DFT (PBE) gives vaterite CaCO$_3$ (Ama2 model) (-1% (001) biaxial strain) a strain energy of 0.963 meV/atom and an average in-plane normal stress (+ tensile, − compressive) of -0.995 GPa. GFN1-xTB (tight binding) predicts that Al2PAs in R3m (-2.4% biaxial strain in the (0001) plane) has a strain energy of 12.06 meV/atom and an average in-plane normal stress (+ tensile, − compressive) of -3.893 GPa. DFT (PBEsol) gives scandium sodium fluoride (ScNaF$_4$) in R-3m (under uniaxial strain of +2.4% in the [0001] direction) a strain energy of 1.387 meV/atom and a σ$_{uniaxial}$ (tensile > 0) of 1.668 GPa. DFT (PBEsol) gives AlNO$_4$ in P3$_1$21 (under +3% shear between [0001] and [1-100]) a strain energy of 1.122 meV/atom and a shear stress component of 1.200 GPa. DFT (LDA) gives tungsten oxide (WO$_3$) in Cmcm (under +4.5% shear between [001] and [100]) a strain energy of 5.886 meV/atom and a shear stress component of 3.104 GPa. DFT (r2SCAN) predicts that PtPdSi2 in Pmn21 (+2% biaxial strain in the (010) plane) (remark: doubtful) has a strain energy of 11.33 meV/atom. PET-MAD-S 1.6+D3(BJ) (machine-learned potential) gives gamma-Mg$_2$GeO$_4$ (+1% (110) biaxial strain) a strain energy of 2.219 meV/atom and an average in-plane normal stress (+ tensile, − compressive) of 3.561 GPa. GFN1-xTB (tight binding) predicts that ordered W$_{0.5}$Mo$_{0.5}$S$_2$ in R3m (under uniaxial strain of +0.75% in the [1-100] direction) (remark: doubtful: it relaxed to a cell whose proportions differ from the given one's by over 8%) has a strain energy of 0.476 meV/atom and a σ$_{uniaxial}$ (tensile > 0) of 1.208 GPa. MACE-MPA-0 (machine-learned potential) gives hafnium titanium vanadium oxide (HfTi$_2$VO$_8$) in Pmmm (under uniaxial strain of -2% in the [001] direction) a strain energy of 5.186 meV/atom and a σ$_{uniaxial}$ (tensile > 0) of -7.551 GPa. PET-OMat-S (machine-learned potential) predicts that intermetallic TaWMo in Fmm2 (under uniaxial strain of -3% in the [100] direction) has a strain energy of 14.37 meV/atom and a σ$_{uniaxial}$ (tensile > 0) of -9.366 GPa. DFT (r2SCAN) gives zirconium niobium nitride (ZrNbN$_2$) in P4/mmm (+2.4% (001) biaxial strain) (remark: doubtful) a strain energy of 23.75 meV/atom. DFT (PBE) gives ruthenium palladium germanide (RuPdGe$_2$) in Pmn2$_1$ (-1.5% (100) biaxial strain) a strain energy of 6.245 meV/atom and an average in-plane normal stress (+ tensile, − compressive) of -4.232 GPa. DFT (r2SCAN) predicts that 4H-SiC in P6$_3$mc (+3.6% (0001) biaxial strain) has a strain energy of 46.66 meV/atom and an average in-plane normal stress (+ tensile, − compressive) of 19.17 GPa. rev-vdW-DF2 predicts that Ge$_2$BiSb$_3$Te$_8$ in R3m (+0.75% (0001) biaxial strain) has a strain energy of 0.714 meV/atom and an average in-plane normal stress (+ tensile, − compressive) of 0.503 GPa. DFT (PBE) predicts that C15 MgZn2 in Fd-3m (-2% biaxial strain in the (001) plane) (remark: doubtful) has a strain energy of 6.598 meV/atom. DFT (PBE) gives ordered Ga$_{0.5}$Al$_{0.5}$N in P3m1 (under uniaxial strain of -1.5% in the [1-100] direction) a strain energy of 2.469 meV/atom and a σ$_{uniaxial}$ (tensile > 0) of -4.310 GPa. DFT (PBE) gives PbSnSTe in Pmm2 (-3% (001) biaxial strain) (remark: doubtful) a strain energy of 14.35 meV/atom. PET-OMat-S (machine-learned potential) gives scandium vanadium germanide (ScVGe$_4$) in F222 (-1% (010) biaxial strain) a strain energy of 2.684 meV/atom and an average in-plane normal stress (+ tensile, − compressive) of -2.638 GPa. MACE-MPA-0 (machine-learned potential) gives bismuth ruthenium iron oxide (Bi$_2$RuFeO$_6$) in R3 (+3.6% axial strain along [0001] at fixed cross-section) (remark: doubtful: the cells may differ in a second way, such as a distortion that only some of them made, so their differences needn't come from the stated change) a strain energy of 2.716 meV/atom and a σ$_{uniaxial}$ (tensile > 0) of 2.906 GPa. DFT (PBEsol) gives lead zirconium titanium oxide (Pb$_3$Zr$_2$TiO$_9$) in Pm ((010) biaxial strain, ε$_∥$ = +1.6%, ε$_⊥$ = 0) a strain energy of 5.523 meV/atom and an average in-plane normal stress (+ tensile, − compressive) of 3.899 GPa. PET-OMat-S (machine-learned potential) gives intermetallic RuCo$_5$ in C2/m ((100) biaxial strain, ε$_∥$ = -3%, ε$_⊥$ = 0) a strain energy of 26.37 meV/atom and an average in-plane normal stress (+ tensile, − compressive) of -12.35 GPa. rigid-ion Morse (force field) gives cubic SrTiO3 in Pm-3m (+2.4% uniaxial strain along [111]) a strain energy of 6.375 meV/atom and a σ$_{uniaxial}$ (tensile > 0) of 7.011 GPa. DFT (PBE) predicts that Mn$_4$O$_3$S$_3$ in R32 (+3% (0001) biaxial strain) (remark: doubtful) has a strain energy of 10.46 meV/atom. rigid-ion Morse (force field) gives ordered Ge$_{0.75}$Si$_{0.25}$O$_2$ in R-3 (+2.4% (0001) biaxial strain) a strain energy of 15.00 meV/atom and an average in-plane normal stress (+ tensile, − compressive) of 11.09 GPa.